BaZr4NbRu2Bi [P4/nmm, tetragonal] was studied in r2SCAN meta-GGA, where its shear modulus of elasticity equals 34 GPa and its Young's modulus E equals 84 GPa.

Within r2SCAN meta-GGA, EuSn(BO3)2 [R-3, rhombohedral] (remark: with spin-orbit coupling) is found to have an energy relative to the most stable decomposition products of 32 meV/atom.

Cu3Ga4Se8 [Pm, monoclinic] was studied in r2SCAN+rVV10, where its E_f equals -0.6 eV atom⁻¹.

Within DFT (PBEsol), Ba2AlPaO6 [Fm-3m, cubic] is found to have an rms radius of the self-trapped electron of 1.2 Å and a largest atomic displacement in the electron polaron of 0.06 Å.